First-principles data

compound	symmetry	system	functional	remark	result	measured
ZrPtAl	P-62m, no. 189	-	DFT-r2SCAN	-	density 9.789 g/cm³; mean distance from Zr to its 11 nearest neighbours 2.998 Å	-
HgZnTe2	C222, no. 21	-	DFT-HSE06	-	calculated widest gap near the Fermi level 0.972 eV; calculated gap between filled and empty levels 0.972 eV	-
Dy3PdIn5	P-62m, no. 189	-	DFT-r2SCAN	-	volume 24.5 Å³ per atom	-
Hf2AlB6	P6/mmm, no. 191	-	DFT (LDA)	-	density of states within about 0.2 eV of the Fermi level 0.145 states/eV per atom	-
LaRh2Zn5	Immm, no. 71	(010) surface, 3.7 Å film	PET-MAD-S 1.6 (machine-learned potential)	-	surface energy 1.15 J/m²	-
Sr2SbBr	I41/amd	(100) surface, 9.7 Å film	HISS+SOC	-	calculated band gap 1.80 eV	-
LaTaN2O	Pmc2_1, no. 26	-	HSEsol	-	calculated widest gap near the Fermi level 2.112 eV; calculated gap between filled and empty levels 2.112 eV	LaTaN2O (perovskite): optical gap 2.0 eV (powder, 298 K, diffuse reflectance onset)
Au5Ag6Ga	C2/m	neutral Au vacancy (next to 6 Ag and 6 Au), 36-atom cell, from the pure elements	DFT-PBEsol	-	formation energy 0.93 eV	-
In6NP5	P3m1, no. 156	substitutional Si impurity at the N site (SiN), 1 in 4	DFT-r2SCAN	-	substitution energy -0.05 eV	-
Sc2Hf3ZrZn6	I4mm, no. 107	-	DFT-HSE06	-	calculated band gap 0.00 eV	-
HfTa2Cr8Al	P3m1, no. 156	substitutional Zr impurity at the Ta site (ZrTa) (next to 12 Cr, 3 Hf and 1 Ta), 1 in 6	DFT-PBEsol	-	density of states within about 0.4 eV of the Fermi level 0.809 states/eV per atom	-
ScRu3Sn2	P-3m1, no. 164	neutral vacant Sn site (VSn) (site 2 of 3), 36-atom cell	HSEsol	doubtful	density of states within about 0.4 eV of the Fermi level 0.412 states/eV per atom	-
Y4SnBi2	I-42d, no. 122	substitutional Pb impurity at the Sn site (PbSn), 1 in 4	SCAN+rVV10	doubtful: it includes the strain energy of another functional's geometry	substitution energy 0.10 eV	-
Na5NpO6	C2/m, no. 12	substitutional N impurity at the O site (NO) (site 1 of 2), 1 in 18	DFT-HSE06	doubtful: it includes the strain energy of another functional's geometry	substitution energy 5.42 eV	-
AgCu	P4/mmm, no. 123	-	DFT-HSE06	-	calculated band gap 0.00 eV	-
Co9PdB4P2	Cmme, no. 67	middle pair	SOGGA	-	density of states within about 0.4 eV of the Fermi level 0.993 states/eV per atom; spin polarisation near the Fermi level -16.07 %; net spin moment of the cell 5.057 μB; largest spin moment on one atom 0.507 μB	-
Ba2Rh5Ge4	Fmmm, no. 69	neutral interstitial Ba (Ba_i), 33-atom cell	r2SCAN+SOC	-	density of states within about 0.4 eV of the Fermi level 0.358 states/eV per atom	-
La2AlSi	P21/m	(100) surface, 11.7 Å film	r2SCAN+D4	-	surface energy 1.22 J/m²	-
FeAlO4	I4_1md, no. 109	-	BEEF-vdW	not the ground state; doubtful: it includes the strain energy of another functional's geometry	formation energy -1.80 eV per atom	-
hexagonal YH3O3	P6_3/m, no. 176	(0001) surface, 7.0 Å film	vdW-DF3-opt1	-	ionization energy 5.73 eV	-
HfV3Ga2N2	P3m1, no. 156	substitutional O impurity at the N site (O_N) (next to 3 Hf and 3 V), 1 in 8	PBEsol+DMFT	-	largest lasting moment of a d shell in the paramagnet 0.617 μB; largest instantaneous moment of a d shell 1.938 μB	-
Mo2Co2IrSi4	Cm, no. 8	-	DFT-r2SCAN	-	density 7.848 g/cm³; mean distance to the nearest neighbour 2.368 Å; lattice constant a 12.91 Å; lattice constant b 3.941 Å; lattice constant c 5.627 Å; β of the conventional cell 114.7 °	-
CaMg6Y2	P6/mmm, no. 191	(10-10) surface, 15.6 Å film	optB88-vdW	doubtful: it includes the strain energy of another functional's geometry	surface energy 0.88 J/m²	-
BaSrZnAl	R3m, no. 160	-	HSE12	-	density of states within about 0.2 eV of the Fermi level 0.841 states/eV per atom; mean Fermi velocity 3.162 10⁵ m/s	-
CuSbF6	Fm-3m, no. 225	-	EV93	-	density of states within about 0.4 eV of the Fermi level 0.377 states/eV per atom; spin polarisation near the Fermi level -21.28 %; largest spin moment on one atom 0.097 μB	-
Mg2Ac4Ni2O11N	P4/mmm	middle pair	BEEF-vdW	doubtful: the cell's symmetry or starting geometry may have kept it from a lower structure	calculated gap between filled and empty levels 0.034 eV	-
Ba2LaO3	Immm, no. 71	(010) surface, 10.6 Å film	rev-vdW-DF2	-	work function 2.61 eV	-
PdSn2	Fm-3m, no. 225	neutral vacant Sn site (VSn), 24-atom cell	vdW-DF3-opt1	-	density of states within about 0.4 eV of the Fermi level 0.438 states/eV per atom	-
L12 Pt3Sn	Pm-3m, no. 221	substitutional Be impurity at the Sn site (BeSn), 1 in 8	r2SCAN+SOC	-	substitution energy 0.39 eV	-
Hf2GaC	P63/mmc	(11-20) surface, 6.5 Å film	DFT-HSE06	-	calculated band gap 0.00 eV	-
Zr4CN3	P4/mmm, no. 123	(110) surface, 9.2 Å film	DFT-PBEsol	-	surface energy 1.64 J/m²	-
CaZnGe	P6_3/mmc, no. 194	neutral vacant Ca site (VCa), 24-atom cell	r2SCAN+SOC	-	density of states within about 0.4 eV of the Fermi level 0.385 states/eV per atom	-